r2SCAN run on ZrNa₂F₆ in P-31m finished: electron band mass = 6.26 mₑ
EV93 run on LiLuNiPb in F-43m finished: birefringence Δn (n_e − n_o) = 0.000
MACE-MPA-0 (machine-learned potential) run on PdCu₃Co₄ in P-6m2 finished: frequency of the lowest Γ-point optical mode (negative values denote imaginary frequencies) = 94.78 cm⁻¹
mBEEF run on Mo₃NbSe₆Te₂ in P3m1 finished: electronic density of states near the Fermi level (within about 0.4 eV) = 0.282 states/eV per atom
LDA run on Co₄IrTa in F-43m (remark: doubtful) finished: magnetocrystalline anisotropy energy density (positive for an easy axis) = 0.000 MJ/m³, orbital moment of the most magnetic element = 0.039 μB, Poisson's ratio from the Hill-averaged bulk and shear moduli = 0.301, longitudinal wave velocity of the polycrystalline aggregate = 5.630 km s⁻¹, polycrystalline shear wave velocity = 3.004 km s⁻¹, θ_D^el = 443.0 K
PBEsol run on InNi₄Au in Cmmm finished: atomic volume = 12.9 Å³/atom
PBE0 run on Zn₂Cd₂RbAs₃ in P-4m2 finished: calculated minimum direct energy gap = 1.561 eV
r2SCAN run on Rh₆Hf₇ in R-3m, same cell size and shape as Ta₇Rh₆ finished: electronic density of states near the Fermi level (within about 0.4 eV) = 0.686 states/eV per atom
rVV10 run on C2H2Cl4 in P21/c, at 0.5 GPa (remark: without LO-TO splitting) finished: highest phonon wavenumber at q = 0 (without LO–TO splitting) = 3030 cm⁻¹
r2SCAN run on NbHfBaNaO₆ in F-43m finished: calculated minimum direct energy gap = 2.930 eV
EAM (force field) run on Fe3Co4Pt3 in P3m1 finished: atomic volume = 12.2 Å³/atom
MACE-MPA-0 (machine-learned potential) run on GaAlNi₃Ta in Pmma finished: Voigt–Reuss–Hill shear modulus = 66.92 GPa, Hill-averaged Young's modulus = 178.3 GPa, highest Γ-point phonon frequency of the simulation cell = 309.0 cm⁻¹, configurational energy (Pmmm ordering taken as zero) = 2.972 meV atom⁻¹, Poisson's ratio from the Hill-averaged bulk and shear moduli = 0.332, longitudinal wave velocity of the polycrystalline aggregate = 5.223 km s⁻¹
HSE12+SOC run on NbW2Ge2Si4 in Fmm2, -2.25% uniaxial strain along [010], other dimensions held finished: calculated E_g = 0.00 eV
TASK run on C₁₄H₁₀As₄ in P-1 finished: electron band mass = 0.56 mₑ
r2SCAN run on CoW₅ in Cmmm finished: magnetic moment per atom = 0.36 μB/atom
rSCAN run on VBaNaF₆ in P312, (0001) plane strained biaxially by -1% finished: magnetic moment per atom = 0.22 μB/atom